Simulation summary

| Formula | Space group | Case | Functional | Result |
|---|---|---|---|---|
| Gd1 S24 Sc23 Te12 | Pmm2 | - | r2SCAN+rVV10 | E_f -1.94 eV atom⁻¹ |
| sodium bismuth sulfide | R-3m | - | r2SCAN+rVV10 | V/N 23.4 Å³/atom |
| Sb9Te | P-3m1 | - | r2SCAN+D4 | magnetic moment per atom 0.00 μB per atom |
| ScNbFe3Ni intermetallic | R3m | (11-20) surface | r2SCAN meta-GGA | γ_surf 2.32 J/m^2 |
| Ca1 Cd1 H1 In1 O1 S3 | R-3m | (0001) surface, against: water | r2SCAN+rVV10 | ionisation energy I at the semilocal level 7.05 eV; semi-local DFT electron affinity (EA) 5.51 eV |
| O5 Sb2 Si1 | Cmc21 | - | HSE06 hybrid DFT | theoretical bandgap energy 4.28 eV |
| Be18ScHf17NbTe18 | Pmm2 | - | r2SCAN meta-GGA | E_f -0.60 eV atom⁻¹ |
| ordered BeTe0.25Se0.75 | Pmn21 | - | HSE06 hybrid DFT | magnetic moment per atom 0.00 μB per atom |